Ba3P4O13 in P1 was studied in HSE06, where its calculated band-gap energy equals 7.14 eV.
Within HSE06, Sr2Cd(BO3)2 in C2/m is found to have a calculated band-gap energy of 4.95 eV.